Simulation summary

WRu$_{2}$Cu (space group Cmcm) was studied in r2SCAN+SOC, where its average volume per atom equals 13.6 Å^3/atom.

TiMoN (space group P4/nmm) was studied in optB88-vdW, where its average volume per atom equals 12.0 Å^3/atom.

TiTaCr$_{4}$ (space group F-43m) ((110) biaxial strain, ε = +2%) was studied in DFT-PBEsol, where its average volume per atom equals 13.5 Å^3/atom.

RbBrF (space group I4/mmm) was studied in DFT-PBEsol, where its average volume per atom equals 26.2 Å^3/atom.